DFT results

Q: What does transition-state theory on rev-vdW-DF2//r2SCAN+rVV10 give for (1-ethyl-1,4-cyclohexadiene)(ethylbenzene)ruthenium adsorbed on a full inhibitor layer of bis(dimethylamino)dimethylsilane (bound by SiMe2(NMe2)2 + H* → SiC4H12N* + C2H7N; 2.1 per nm²) on amorphous SiO2 with 4.1 OH per nm² (1.45 nm² cell) (remark: not checked against measurements; one patch of a glass that a learned potential made; the slab has a lower form; with estimated vibrations)?
A: The Arrhenius desorption activation energy of the intact molecule at 250 °C is 0.68 eV, the log10 of the rate coefficient for molecular desorption in s⁻¹ at 150 °C is 11.0 and the log10 of the rate coefficient for molecular desorption in s⁻¹ at 250 °C is 12.6.